{"formula": "Ag₁₆Hg₈CrSi₇O₃₂", "sg": "No. 1", "xc": "r2SCAN", "B0 [GPa]": 63}